DFT results

Calculations on IrRu3Sc2 (space group R-3m, rhombohedral) with r2SCAN yield an atomic volume of 16 Å^3/atom.